{"formula": "wurtzite AlN with O on 6.25% of the anion sites and compensating vacancies on 2.08% of the cation sites", "case": "(0001) film at -1% biaxial strain, Al47N45O3 cell, uniform polarization reversal through the layered hexagonal structure", "xc": "LDA", "remark": "not checked against measurements", "switching barrier [meV per formula unit]": 452.1, "energy of the reversed state relative to the start, with the dopants left in place [meV per formula unit]": 0.0}
{"formula": "polar Pca2₁ Hf0.5Zr0.5O2 with anion-site N at 3.12% and charge-compensating O vacancies at 1.56% of the O sites", "case": "(111) film, +2% biaxial strain, Hf16Zr16O61N2 SQS cell, homogeneous polarization switching via the tetragonal phase", "xc": "r²SCAN", "remark": "not checked against measurements", "switching barrier [meV per formula unit]": 35.8, "energy of the reversed state relative to the start, with the dopants left in place [meV per formula unit]": -4.8, "spontaneous polarization (half the charge switched along c) [μC/cm²]": 42.2}
{"formula": "Mg-substituted wurtzite ZnS (41.7% cation-site substitution)", "case": "unstressed, one Zn28Mg20S48 SQS, uniform polarity inversion across the flat-layer hexagonal state", "xc": "r²SCAN", "remark": "not checked against measurements", "switching barrier [meV per formula unit]": 236.6, "energy of the reversed state relative to the start, with the dopants left in place [meV per formula unit]": -0.1}
{"formula": "polar orthorhombic (Pca21) Hf0.5Zr0.5O2 with Y on 12.5% of the cation sites and W on 6.25% of the cation sites", "case": "σ = 0, one Hf13Zr13Y4W2O64 SQS supercell, coherent polarization reversal with polar/spacer layer exchange", "xc": "GGA-PBEsol", "remark": "not checked against measurements", "switching barrier [meV per formula unit]": 28.5, "energy of the reversed state relative to the start, with the dopants left in place [meV per formula unit]": 4.2, "spontaneous polarization (half the charge switched along c) [μC/cm²]": 48.2}
{"formula": "polar orthorhombic (Pca21) Hf0.5Zr0.5O2 with Ge on 6.25% of the cation sites and Ce on 6.25% of the cation sites", "case": "fully relaxed, one Hf14Zr14Ge2Ce2O64 SQS, uniform switching through the tetragonal P4_2/nmc structure", "xc": "LDA", "remark": "not checked against measurements; probably an upper bound", "switching barrier [meV per formula unit]": 13.5}
{"formula": "o-Hf0.5Zr0.5O2 (Pca2₁, polar) with 3.12% of O sites vacant and uncompensated", "case": "(111) film, 0% biaxial strain, Hf16Zr16O62 SQS cell, homogeneous polarization switching via Pbcm with O crossing the cation planes", "xc": "HSE06 on r2SCAN+rVV10 geometries", "remark": "not checked against measurements", "switching barrier [meV per formula unit]": 167.5}
{"formula": "wurtzite-type AlN with magnesium substituted on 16.7% and silicon on 16.7% of the cation sites", "case": "(0001) film, equibiaxial strain +1%, one SQS realization (Al32Mg8Si8N48), lowest unconstrained path found for polarization switching in 48 f.u.", "xc": "GGA-PBEsol", "remark": "not checked against measurements", "switching barrier [meV per formula unit]": 85.8}
{"formula": "In-substituted wurtzite GaN (16.7% cation-site substitution)", "case": "(0001)-oriented film at -1% epitaxial strain, biaxial, one Ga40In8N48 special quasirandom structure, uniform switching through the hexagonal layered (h-BN-type) phase", "xc": "r2SCAN+rVV10", "remark": "not checked against measurements", "switching barrier [meV per formula unit]": 601.8, "energy of the reversed state relative to the start, with the dopants left in place [meV per formula unit]": 0.2, "spontaneous polarization (half the charge switched along c) [μC/cm²]": 133.0}
{"formula": "wurtzite-type Al0.67Sc0.33N with zinc substituted on 2.08% and titanium on 2.08% of the cation sites", "case": "zero external stress, single Al30Sc16TiZnN48 SQS cell, lowest-lying free (unconstrained) switching path found, 48-f.u. cell", "xc": "r²SCAN", "remark": "not checked against measurements", "switching barrier [meV per formula unit]": 74.0}
{"formula": "Sc-doped polar orthorhombic HfO2 (Pca2₁) with Sc on 6.25% of cation sites and charge-compensating vacancies on 1.56% of O sites", "case": "(001) film, -1% biaxial strain, Hf30Sc2O63 SQS cell, homogeneous polarization switching via the tetragonal phase", "xc": "GGA-PBEsol", "remark": "not checked against measurements", "switching barrier [meV per formula unit]": 63.3, "energy of the reversed state relative to the start, with the dopants left in place [meV per formula unit]": 5.6, "spontaneous polarization (half the charge switched along c) [μC/cm²]": 53.5}
{"formula": "Er-doped polar orthorhombic Hf0.5Zr0.5O2 (Pca2₁) with Er on 6.25% of cation sites and charge-compensating vacancies on 1.56% of O sites", "case": "(001) film, 0% biaxial strain, Hf15Zr15Er2O63 SQS cell, homogeneous polarization switching via the tetragonal phase", "xc": "HSE06 on r2SCAN+rVV10 geometries", "remark": "not checked against measurements", "switching barrier [meV per formula unit]": 45.8}
{"formula": "wurtzite-type AlN with strontium substituted on 12.5% and silicon on 12.5% of the cation sites", "case": "zero external stress, single Al36Sr6Si6N48 SQS cell, lowest-lying free (unconstrained) switching path found, 48-f.u. cell", "xc": "LDA", "remark": "not checked against measurements", "switching barrier [meV per formula unit]": 61.3}
{"formula": "polar orthorhombic (Pca21) ZrO2 with Mg on 3.12% of the cation sites and Ta on 6.25% of the cation sites", "case": "zero stress, one Zr29Ta2MgO64 SQS supercell, coherent switching, oxygen moving across the cation planes, Pbcm pathway", "xc": "r²SCAN", "remark": "not checked against measurements", "switching barrier [meV per formula unit]": 140.7, "energy of the reversed state relative to the start, with the dopants left in place [meV per formula unit]": -1.3, "spontaneous polarization (half the charge switched along c) [μC/cm²]": 69.0}
{"formula": "Gd-substituted wurtzite GaN (33.3% cation-site substitution)", "case": "(0001) film, equibiaxial strain 0%, one SQS realization (Ga32Gd16N48), lowest unconstrained path found for polarization switching in 48 f.u.", "xc": "GGA-PBEsol", "remark": "not checked against measurements", "switching barrier [meV per formula unit]": 47.8}
{"formula": "polar orthorhombic (Pca21) ZrO2 with Al on 6.25% of the cation sites and Ta on 6.25% of the cation sites", "case": "(001) film at -2% biaxial strain, one quasi-random Zr28Al2Ta2O64 cell, lowest unconstrained path found for polarization reversal in 32 formula units", "xc": "r2SCAN+rVV10", "remark": "not checked against measurements", "switching barrier [meV per formula unit]": 26.8}
{"formula": "Gd-doped polar orthorhombic HfO2 (Pca2₁) with Gd on 6.25% of cation sites and charge-compensating vacancies on 1.56% of O sites", "case": "(111) film, -3% biaxial strain, Hf30Gd2O63 SQS cell, homogeneous polarization switching via Pbcm with O crossing the cation planes", "xc": "r2SCAN+rVV10", "remark": "not checked against measurements", "switching barrier [meV per formula unit]": 135.3, "energy of the reversed state relative to the start, with the dopants left in place [meV per formula unit]": 11.4, "spontaneous polarization (half the charge switched along c) [μC/cm²]": 65.1, "spontaneous polarization (normal to the film) [μC/cm²]": 39.3}
{"formula": "polar o-phase Hf0.5Zr0.5O2 (Pca21, No. 29) with Se at an anion-site fraction of 3.12%", "case": "zero external stress, single Hf16Zr16O62Se2 SQS cell, lowest-lying free (unconstrained) switching path found, 32-f.u. cell", "xc": "r²SCAN", "remark": "not checked against measurements; the path passes a structure below both polar states", "switching barrier [meV per formula unit]": 24.5}
{"formula": "Pca21-phase ZrO2 with strontium on 3.12% of its cation sites, 1.56% of its O sites vacant to compensate and a further 3.12% vacant without compensation", "case": "zero stress, one Zr31SrO61 SQS supercell, coherent switching, oxygen moving across the cation planes, Pbcm pathway", "xc": "GGA-PBEsol", "remark": "not checked against measurements", "switching barrier [meV per formula unit]": 125.2, "energy of the reversed state relative to the start, with the dopants left in place [meV per formula unit]": 10.7, "spontaneous polarization (half the charge switched along c) [μC/cm²]": 64.3}
{"formula": "wurtzite-type AlN with calcium substituted on 12.5% and tin on 12.5% of the cation sites", "case": "zero external stress, single Al36Ca6Sn6N48 SQS cell, lowest-lying free (unconstrained) switching path found, 48-f.u. cell", "xc": "r2SCAN+rVV10", "remark": "not checked against measurements", "switching barrier [meV per formula unit]": 70.0}
{"formula": "wurtzite AlN with C on 2.08% of the anion sites and O on 2.08% of the anion sites", "case": "stress-free, Al48CN46O cell, lowest unconstrained path found for polarization reversal in 48 formula units", "xc": "r2SCAN+rVV10", "remark": "not checked against measurements", "switching barrier [meV per formula unit]": 79.7}
{"formula": "polar orthorhombic (Pca21) HfO2 with Ca on 3.12% of the cation sites and Ta on 6.25% of the cation sites", "case": "fully relaxed, one Hf29Ta2CaO64 SQS, uniform switching through the tetragonal P4_2/nmc structure", "xc": "HSE06 on r2SCAN+rVV10 geometries", "remark": "not checked against measurements", "switching barrier [meV per formula unit]": 68.9}
{"formula": "polar orthorhombic (Pca21) Hf0.5Zr0.5O2 with Sr on 6.25% of the cation sites and W on 6.25% of the cation sites", "case": "zero stress, one Hf14Zr14Sr2W2O64 SQS supercell, coherent switching, oxygen moving across the cation planes, Pbcm pathway", "xc": "HSE06 on r2SCAN+rVV10 geometries", "remark": "not checked against measurements", "switching barrier [meV per formula unit]": 156.3}
{"formula": "o-ZrO2 (Pca2₁, polar) with 1.56% of O sites vacant and uncompensated", "case": "(111) orientation, 0% equibiaxial strain, Zr32O63 simulation cell, homogeneous P reversal via Pbcm, O traversing the metal-ion planes", "xc": "GGA-PBEsol", "remark": "not checked against measurements", "switching barrier [meV per formula unit]": 129.1, "energy of the reversed state relative to the start, with the dopants left in place [meV per formula unit]": 0.1, "spontaneous polarization (half the charge switched along c) [μC/cm²]": 65.2}
{"formula": "polar orthorhombic (Pca21) HfO2 with Al on 6.25% of the cation sites and Ta on 6.25% of the cation sites", "case": "(001) film, -2% biaxial strain, Hf28Al2Ta2O64 SQS cell, homogeneous polarization switching via the tetragonal phase", "xc": "HSE06 on r2SCAN+rVV10 geometries", "remark": "not checked against measurements", "switching barrier [meV per formula unit]": 69.3}